1. bare Ru(0001), methoxo(methyl)bis(methylcyclopentadienyl)hafnium adsorbed on a full inhibitor layer of acetic acid (bound by AcOH → C2H3O2* + ½ H2; 7.6 per nm²), less one molecule per cell,, 1.57 nm² cell, gas at 10 Pa: transition-state theory on rev-vdW-DF2//r2SCAN+rVV10 (remark: not checked against measurements; with estimated vibrations) log10 θ_eq of the intact molecule at 250 °C, neglecting reactions -10.9
2. Σ83 (992)[1-10] symmetric tilt grain boundary in bcc Mo: DFT (r2SCAN) (remark: this method missed its lab check) grain boundary energy 1.888 J m-2, V_xs/A 0.19 Å